Computed values

crystal; space group; case; functional; result
zirconium iron silicide Zr2Fe3Si4; Cmce, orthorhombic; -; DFT (r2SCAN); magnetization M 0.24 μ_B/atom
actinium tantalum oxide AcTaO4; C2/c, monoclinic; -; DFT (r2SCAN); "rigidity modulus 45 GPa; E-modulus 117 GPa"
NbSeOF7; P1, triclinic; -; r2SCAN+D4; V/N 15.1 Å3/atom
lead aluminum sulfide PbAl2S4; I422, tetragonal; -; DD-r2SCANH with spin-orbit coupling; calculated bandgap 2.62 eV
LuMgAl intermetallic; P-62m, hexagonal; ISPIN = 1; DFT (r2SCAN); "volumetric mass density 5.60 g cm⁻³; cohesive energy per atom 3.50 eV/atom; DOS at the Fermi level 0.178 per eV per atom"
RbScCl2F2; P4/mmm, tetragonal; -; DFT (r2SCAN); V/N 23.2 Å3/atom
ordered BiI1.5Cl1.5; C2/c, monoclinic; -; r2SCAN+rVV10; heat of formation -0.85 eV/atom
SiPN3; Pna2_1, orthorhombic; -; hybrid DFT (HSE06); calculated smallest direct gap 5.90 eV